Simulation summary

Within PBEsol ΔSCF on HSE06 geometries, a Si atom (bonded to 1 H at 1.47 Å, 2 Si at 2.34 to 2.35 Å and 1 Ge at 2.38 Å; bonded to the added H; 4.6 Å into the Si0.75Ge0.25 from the Si0.75Ge0.25/SiO2 interface at the channel's upper face) at a Si vacancy with added 4 H (charge 0; 3.0 Å into the Si0.75Ge0.25 from the Si0.75Ge0.25/SiO2 interface at the channel's upper face) in a stack of HfO2/SiO2 on strained Si0.75Ge0.25(001) with the in-plane lattice constant of Si (remark: atoms' shifts narrowly missed their lab check; one small model of the interface; the alloy is an ordered stand-in; the frozen core made Si's shifts 12% too large in test molecules) is found to have a Si 2p CLS vs. the mean BE in the defect-free Si0.75Ge0.25 interior of -0.04 eV, an initial-state component of the Si 2p binding-energy shift, referenced to the average peak position inside the pristine Si0.75Ge0.25 of -0.22 eV and a Si 2p final-state shift vs. the average peak position in the interior of the pristine Si0.75Ge0.25 of 0.18 eV.

Within r2SCAN ΔSCF on HSE06 geometries, a Si atom (bonded to 3 C at 1.87 to 1.93 Å and 1 Si at 2.51 Å; 1.9 Å from the defect's centre; 5.4 Å into the 4H-SiC from the interface) at a C vacancy (charge -2; 5.6 Å into the 4H-SiC from the interface) in a stack of SiO2 on (1-100)-oriented SiC (4H polytype) (remark: atoms' shifts narrowly missed their lab check; one small model of the interface; the frozen core made Si's shifts 12% too large in test molecules) is found to have a ΔBE(Si 2p) vs. the interior average of defect-free 4H-SiC of -1.92 eV.

Within PBEsol ΔSCF on HSE06 geometries, a Si atom (bonded to 3 O at 1.62 to 1.65 Å and 1 Si at 2.36 Å; 1.2 Å from the defect's centre; 5.0 Å into the amorphous SiO2 from the interface at the N face (000-1) of GaN) at an O vacancy (charge 0; 4.1 Å into the amorphous SiO2 from the interface at the N face (000-1) of GaN) in a stack of GaN/SiO2 heterostructure formed on the polar surfaces of GaN (remark: atoms' shifts narrowly missed their lab check; one small model of the interface; the frozen core made Si's shifts 12% too large in test molecules) is found to have a Si 2p chemical shift relative to the same atom in the absence of the defect of -0.69 eV, an initial-state part of the defect-induced Si 2p BE shift (same atom, with vs. without the defect) of -0.26 eV and a Si 2p chemical shift due to final-state effects, relative to the same atom in the defect-free system of -0.43 eV.

The Si_Ge–As_Ge complex in rutile GeO2 (P42/mnm) (charge -1, atom: Si with 6 O at 1.74 to 1.87 Å, part of the defect) was studied in HSE06 ΔSCF on r2SCAN geometries (remark: such values missed their lab check; the frozen core may make Si's shifts 10 to 20% too large), where its Si 2p core-level shift with respect to Si_Ge in the 0 charge state equals -0.63 eV.

Within HSE06 ΔSCF, a Si atom (bonded to 1 O at 1.66 Å, 1 S at 2.13 Å and 2 Si at 2.29 to 2.31 Å; bonded to the added S; 0.8 Å into the Si from the Si/SiO2 interface at the channel's upper face) at a Si dangling bond (backed by two Si and one O) with added SH (charge 0; at the Si/SiO2 interface at the channel's upper face) in a stack of HfO2/SiO2/Si(001) (remark: atoms' shifts narrowly missed their lab check; one small model of the interface; the frozen core made Si's shifts 12% too large in test molecules) is found to have a Si 2p core-level shift relative to the mean binding energy inside defect-free Si of 1.26 eV.

A Si atom (bonded to 2 O at 1.61 to 1.62 Å, 1 Cl at 2.04 Å and 1 Si at 2.36 Å; bonded to the added Cl; 0.8 Å into the Si from the interface) at a regular Si-Si bond with added Cl (charge 0; spin moment 1 μB; 1.0 Å into the Si from the interface) in a stack of SiO2/Si(001) (model 2) was studied in PBEsol ΔSCF on HSE06 geometries (remark: atoms' shifts narrowly missed their lab check; one small model of the interface; the mean of any spin-split line; the named bond stays whole, and another breaks; the frozen core made Si's shifts 12% too large in test molecules), where its Si 2p core-level shift relative to the mean binding energy inside defect-free Si equals 2.19 eV.

A Si atom (bonded to 4 N at 1.66 to 1.76 Å; 3.4 Å from the defect's centre; 3.3 Å into the amorphous Si3N4 from the interface at the N face (000-1) of GaN) at an N vacancy (charge -1; 4.0 Å into the amorphous Si3N4 from the interface at the N face (000-1) of GaN) in a stack of GaN/Si3N4 heterostructure formed on the polar surfaces of GaN was studied in r2SCAN ΔSCF on HSE06 geometries (remark: atoms' shifts narrowly missed their lab check; one small model of the interface; a bond of the stack has broken; the frozen core made Si's shifts 12% too large in test molecules), where its Si 2p chemical shift relative to the same atom in the absence of the defect equals -0.32 eV.

Within r2SCAN ΔSCF, the point defect Ru_Si in zinc-blende Si0.5Ge0.5 (an ordered alloy, charge 0, atom: Si with 4 Ge at 2.40 to 2.41 Å, 3.9 Å from the defect) (remark: such values missed their lab check; metastable, as the same atoms form a lower defect; one k-point can split like atoms by about 0.3 eV; the frozen core may make Si's shifts 10 to 20% too large) is found to have a Si 2p binding energy shift with respect to the pristine bulk of -0.09 eV, an initial-state term of ΔEB(Si 2p) (defective minus perfect crystal) of -0.06 eV and a screening contribution to the Si 2p binding-energy shift with respect to the pristine crystal of -0.03 eV.

Within PBEsol ΔSCF on HSE06 geometries, a Si atom (bonded to 3 Si at 2.33 to 2.35 Å and 1 Ge at 2.38 Å; 3.0 Å from the defect's centre; 0.7 Å into the Si0.5Ge0.5 from the interface) at interstitial H (charge +1; at the interface) in a stack of Si0.5Ge0.5 biaxially strained to match the underlying Si(001) substrate (remark: atoms' shifts narrowly missed their lab check; one small model of the interface; the frozen core made Si's shifts 12% too large in test molecules) is found to have a Si 2p chemical shift relative to the same atom in the absence of the defect of 0.28 eV, an initial-state part of the defect-induced Si 2p BE shift (same atom, with vs. without the defect) of 0.29 eV and a Si 2p chemical shift due to final-state effects, relative to the same atom in the defect-free system of -0.01 eV.

Within HSE06 ΔSCF, a Si atom (bonded to 2 O at 1.58 to 1.64 Å and 2 N at 1.74 to 1.77 Å; bonded to the added O; 2.0 Å into the amorphous Si4O5N2 from the interface) at a Si dangling bond (backed by two N and one O) with added O (charge -1; 2.7 Å into the amorphous Si4O5N2 from the interface) in a stack of Si4O5N2 on Si(001) (remark: atoms' shifts narrowly missed their lab check; one small model of the interface; the frozen core made Si's shifts 12% too large in test molecules; includes this model's interface dipole) is found to have a Si 2p core-level shift relative to the mean binding energy inside defect-free Si of 2.24 eV.

Within HSE06 ΔSCF on r2SCAN geometries, the C_i–Ga_Si complex in 4H-SiC (4H polytype, charge +1, on the Si site with 4 C at 1.89 to 1.90 Å and the C site with 4 Si at 1.89 Å, atom: Si with 4 C at 1.85 to 1.87 Å, 2.6 Å from the defect) (remark: such values missed their lab check; the frozen core may make Si's shifts 10 to 20% too large) is found to have a Si 2p binding energy shift with respect to the corresponding site in the pristine bulk of 0.88 eV and a Si 2p core-level shift with respect to the site-averaged pristine bulk value of 0.90 eV.

A Si atom (bonded to 1 F at 1.58 Å and 3 O at 1.62 to 1.64 Å; bonded to the added F; 0.9 Å into the amorphous SiO2 from the interface) at an O vacancy with added 2 F (charge 0; at the interface) in a stack of amorphous InGaZnO4 with an amorphous SiO2 overlayer (model #2) was studied in r2SCAN ΔSCF on HSE06 geometries (remark: atoms' shifts narrowly missed their lab check; one small model of the interface; the frozen core made Si's shifts 12% too large in test molecules), where its Si 2p chemical shift relative to the same atom in the absence of the defect equals 0.61 eV.